First-principles data

crystal; case; method; result
HfO₂:(Al,Mo) in the polar Pca2₁ phase, on 6.25% and 3.12% of cation sites respectively; zero pressure, one Hf₂₉Al₂MoO₆₄ SQS; r²SCAN+rVV10; "⟨Z*⟩ of Al 3.45 e; ⟨Z*⟩ of Hf 5.20 e; ⟨Z*⟩ of Mo 6.38 e; ⟨Z*⟩ of O -2.57 e"
polar orthorhombic (Pca21) Hf0.5Zr0.5O2 with Al on 6.25% of the cation sites, Ti on 3.12% of the cation sites and compensating vacancies on 1.56% of the O sites; stress-free, one quasi-random Zr15Hf14Al2TiO63 cell; r²SCAN+rVV10; "⟨Z*⟩ of Al 3.35 e; ⟨Z*⟩ of Hf 5.22 e; ⟨Z*⟩ of Zr 5.30 e; ⟨Z*⟩ of Ti 5.25 e; ⟨Z*⟩ of O -2.61 e"